DFT results

With SevenNet-0 (machine-learned potential), we obtain for monoclinic CoSi$_{2}$Y$_{2}$ [C2/m] a ΔE$_{f}$ of -0.8 eV atom⁻¹.